First-principles data

[DFT-r2SCAN] Ca2InSi in P21/m: n(In 5s) per atom summed over filled states = 1.4, band center ε_5s − EF of occupied In states = -5.30 eV, n(In 5p) per atom summed over filled states = 2.9, band center ε_5p − EF of occupied In states = -1.69 eV, n(Si 3p) per atom summed over filled states = 3.7, band center ε_3p − EF of occupied Si states = -1.88 eV
[DFT-r2SCAN] Mn4FeC2 in C2: n(Mn 3d) per atom summed over filled states = 5.6, band center ε_3d − EF of occupied Mn states = -2.89 eV, n(Fe 3d) per atom summed over filled states = 6.6, band center ε_3d − EF of occupied Fe states = -2.84 eV, n(C 2p) per atom summed over filled states = 3.6, band center ε_2p − EF of occupied C states = -4.96 eV
[DFT-r2SCAN] Sn₂Cu₂Gd in P4/nmm: n(Sn 5s) per atom summed over filled states = 1.4, band center ε_5s − EF of occupied Sn states = -7.84 eV, n(Sn 5p) per atom summed over filled states = 3.1, band center ε_5p − EF of occupied Sn states = -3.21 eV
[DFT-r2SCAN] rhombohedral ErOF: n(Er 5d) per atom summed over filled states = 1.1, VBM-referenced center of mass of the occupied Er 5d partial DOS = -2.61 eV, n(O 2p) per atom summed over filled states = 4.9, VBM-referenced center of mass of the occupied O 2p partial DOS = -1.19 eV, n(F 2p) per atom summed over filled states = 5.6, VBM-referenced center of mass of the occupied F 2p partial DOS = -4.03 eV
[DFT-r2SCAN] PbGa2O4 in Ama2: n(Pb 6s) per atom summed over filled states = 1.8, VBM-referenced center of mass of the occupied Pb 6s partial DOS = -5.04 eV, n(Pb 6p) per atom summed over filled states = 0.9, VBM-referenced center of mass of the occupied Pb 6p partial DOS = -2.20 eV, n(Ga 4s) per atom summed over filled states = 0.5, VBM-referenced center of mass of the occupied Ga 4s partial DOS = -5.47 eV
[DFT-r2SCAN] ZnHf₂Ge₄ in Cmcm: n(Hf 5d) per atom summed over filled states = 3.3, band center ε_5d − EF of occupied Hf states = -3.32 eV, n(Zn 3d) per atom summed over filled states = 9.9, band center ε_3d − EF of occupied Zn states = -8.57 eV, n(Ge 4s) per atom summed over filled states = 1.4, band center ε_4s − EF of occupied Ge states = -9.35 eV
[DFT-r2SCAN] Zr5Co2Bi in I4/mcm: n(Zr 4d) per atom summed over filled states = 3.1, band center ε_4d − EF of occupied Zr states = -1.84 eV, n(Co 3d) per atom summed over filled states = 7.8, band center ε_3d − EF of occupied Co states = -2.03 eV, n(Bi 6s) per atom summed over filled states = 1.6, band center ε_6s − EF of occupied Bi states = -11.73 eV
[DFT-r2SCAN] Au₆Ag₃Mn in P1̄: n(Mn 3d) per atom summed over filled states = 5.4, band center ε_3d − EF of occupied Mn states = -3.61 eV, n(Ag 4d) per atom summed over filled states = 9.9, band center ε_4d − EF of occupied Ag states = -4.64 eV, n(Au 5d) per atom summed over filled states = 9.8, band center ε_5d − EF of occupied Au states = -4.45 eV
[r2SCAN+U+rVV10] MnMgI₄ in R3̄m: n(Mn 3d) per atom summed over filled states = 5.2, VBM-referenced center of mass of the occupied Mn 3d partial DOS = -3.92 eV, n(I 5p) per atom summed over filled states = 5.6, VBM-referenced center of mass of the occupied I 5p partial DOS = -2.00 eV
[r2SCAN+rVV10] C₁₀H₂₀I₈S₄ in P1̄: n(C 2p) per atom summed over filled states = 3.2, n(H 1s) per atom summed over filled states = 0.7, VBM-referenced center of mass of the occupied H 1s partial DOS = -5.85 eV, n(S 3p) per atom summed over filled states = 3.9, n(I 5p) per atom summed over filled states = 5.1, VBM-referenced center of mass of the occupied I 5p partial DOS = -1.55 eV
[DFT-r2SCAN] RuEuB₄ in Pbam: n(Eu 5d) per atom summed over filled states = 1.9, band center ε_5d − EF of occupied Eu states = -4.28 eV, n(Eu 4f) per atom summed over filled states = 6.6, band center ε_4f − EF of occupied Eu states = -0.54 eV, n(Ru 4d) per atom summed over filled states = 6.9, band center ε_4d − EF of occupied Ru states = -3.06 eV
[r2SCAN+rVV10] C₂₄H₂₂Na₂O₁₂P₄ in P1̄: n(O 2p) per atom summed over filled states = 5.0, VBM-referenced center of mass of the occupied O 2p partial DOS = -3.62 eV
[DFT-r2SCAN] ZnCuHfSc in P4mm: n(Sc 3d) per atom summed over filled states = 2.0, band center ε_3d − EF of occupied Sc states = -1.82 eV, n(Hf 5d) per atom summed over filled states = 3.4, band center ε_5d − EF of occupied Hf states = -2.10 eV, n(Cu 3d) per atom summed over filled states = 9.6, band center ε_3d − EF of occupied Cu states = -3.49 eV
[DFT-r2SCAN] Ca2Au3Si in Cm: n(Au 5d) per atom summed over filled states = 9.7, band center ε_5d − EF of occupied Au states = -4.82 eV, n(Si 3p) per atom summed over filled states = 3.6, band center ε_3p − EF of occupied Si states = -3.06 eV
[r2SCAN+rVV10] C8H4N4O2Pb in C2221: n(O 2p) per atom summed over filled states = 4.7, VBM-referenced center of mass of the occupied O 2p partial DOS = -3.35 eV, n(N 2p) per atom summed over filled states = 3.3, VBM-referenced center of mass of the occupied N 2p partial DOS = -3.43 eV, n(H 1s) per atom summed over filled states = 0.7, VBM-referenced center of mass of the occupied H 1s partial DOS = -5.38 eV
[DFT-r2SCAN] Tl2NiPd3Se6 in P-3m1: n(Tl 6s) per atom summed over filled states = 1.8, VBM-referenced center of mass of the occupied Tl 6s partial DOS = -5.23 eV, n(Tl 6p) per atom summed over filled states = 1.1, n(Ni 3d) per atom summed over filled states = 8.6, VBM-referenced center of mass of the occupied Ni 3d partial DOS = -2.60 eV, n(Pd 4d) per atom summed over filled states = 9.0
[DFT-r2SCAN] Zn₆Ag₂Cu in C2/c: n(Cu 3d) per atom summed over filled states = 9.8, band center ε_3d − EF of occupied Cu states = -3.26 eV, n(Ag 4d) per atom summed over filled states = 9.9, band center ε_4d − EF of occupied Ag states = -5.38 eV, n(Zn 3d) per atom summed over filled states = 10, band center ε_3d − EF of occupied Zn states = -7.77 eV
[r2SCAN+U] Pd₃MnBi₂O₈ in P1̄: n(Pd 4d) per atom summed over filled states = 8.5, band center ε_4d − EF of occupied Pd states = -3.11 eV, n(O 2p) per atom summed over filled states = 4.9, band center ε_2p − EF of occupied O states = -4.34 eV
[DFT-r2SCAN] Fe₂Mg in P6₃/mmc: n(Fe 3d) per atom summed over filled states = 6.8, band center ε_3d − EF of occupied Fe states = -2.36 eV
[DFT-r2SCAN] GaMg₂ in P6̄2m: n(Ga 4s) per atom summed over filled states = 1.6, band center ε_4s − EF of occupied Ga states = -6.33 eV, n(Ga 4p) per atom summed over filled states = 3.6, band center ε_4p − EF of occupied Ga states = -2.44 eV
[DFT-r2SCAN] CaAgAsO4 in Cmcm: n(O 2p) per atom summed over filled states = 5.1, VBM-referenced center of mass of the occupied O 2p partial DOS = -3.43 eV
[DFT-r2SCAN] Sn₄GaCu₃La₂ in P4̄m2: n(La 5d) per atom summed over filled states = 2.2, band center ε_5d − EF of occupied La states = -2.61 eV, n(La 4f) per atom summed over filled states = 0.2, band center ε_4f − EF of occupied La states = -1.56 eV, n(Cu 3d) per atom summed over filled states = 9.7, band center ε_3d − EF of occupied Cu states = -3.49 eV
[r2SCAN+rVV10] Bi₃Sn₄ in R3̄m: n(Sn 5s) per atom summed over filled states = 1.6, band center ε_5s − EF of occupied Sn states = -6.77 eV, n(Sn 5p) per atom summed over filled states = 2.3, band center ε_5p − EF of occupied Sn states = -2.94 eV, n(Bi 6s) per atom summed over filled states = 1.8, band center ε_6s − EF of occupied Bi states = -10.87 eV
[DFT-r2SCAN] Ga₁₀IrLa₂ in I4/mmm: n(Ga 4s) per atom summed over filled states = 1.0, band center ε_4s − EF of occupied Ga states = -6.79 eV, n(Ga 4p) per atom summed over filled states = 2.0, band center ε_4p − EF of occupied Ga states = -3.60 eV
[DFT-r2SCAN] LaLiS₂ in P2₁/c: n(La 5d) per atom summed over filled states = 1.7, n(La 4f) per atom summed over filled states = 0.2, VBM-referenced center of mass of the occupied La 4f partial DOS = -1.41 eV, n(S 3p) per atom summed over filled states = 4.9, VBM-referenced center of mass of the occupied S 3p partial DOS = -1.85 eV
[DFT-r2SCAN] AgErGe in P6̄2m: n(Er 5d) per atom summed over filled states = 2.1, band center ε_5d − EF of occupied Er states = -2.80 eV, n(Ag 4d) per atom summed over filled states = 9.7, band center ε_4d − EF of occupied Ag states = -5.45 eV, n(Ge 4s) per atom summed over filled states = 1.4, band center ε_4s − EF of occupied Ge states = -9.00 eV
[DFT-r2SCAN] AuSrGe₃ in I4mm: n(Au 5d) per atom summed over filled states = 9.6, band center ε_5d − EF of occupied Au states = -5.57 eV, n(Ge 4s) per atom summed over filled states = 1.6, band center ε_4s − EF of occupied Ge states = -8.50 eV, n(Ge 4p) per atom summed over filled states = 2.9, band center ε_4p − EF of occupied Ge states = -3.55 eV
[DFT-r2SCAN] KAuSe₂O₈ in C2/m: n(O 2p) per atom summed over filled states = 4.8, VBM-referenced center of mass of the occupied O 2p partial DOS = -2.50 eV
[DFT-r2SCAN] GaCo₄Mn₂Ge in R3̄m: n(Ga 4p) per atom summed over filled states = 2.7, band center ε_4p − EF of occupied Ga states = -3.79 eV, n(Ge 4s) per atom summed over filled states = 1.4, band center ε_4s − EF of occupied Ge states = -9.93 eV, n(Ge 4p) per atom summed over filled states = 3.2, band center ε_4p − EF of occupied Ge states = -4.51 eV
[r2SCAN+rVV10] Cs2LiNbS4 in P-1: n(Cs 5p) per atom summed over filled states = 6.0, VBM-referenced center of mass of the occupied Cs 5p partial DOS = -7.22 eV, n(Nb 4d) per atom summed over filled states = 3.9, n(S 3p) per atom summed over filled states = 4.8, VBM-referenced center of mass of the occupied S 3p partial DOS = -1.37 eV
[DFT-r2SCAN] SrLa2F8 in Cm: n(La 5d) per atom summed over filled states = 0.9, VBM-referenced center of mass of the occupied La 5d partial DOS = -1.87 eV, n(La 4f) per atom summed over filled states = 0.2, VBM-referenced center of mass of the occupied La 4f partial DOS = -1.10 eV, n(F 2p) per atom summed over filled states = 5.6, VBM-referenced center of mass of the occupied F 2p partial DOS = -1.10 eV
[r2SCAN+rVV10] CsAg2ReBr8 in P-1: n(Br 4p) per atom summed over filled states = 5.4, band center ε_4p − EF of occupied Br states = -2.54 eV